First-principles data

[r²SCAN+rVV10] Ca5Al2Bi6 [Pbam]: minimum anti-site pair energy = 1.59 eV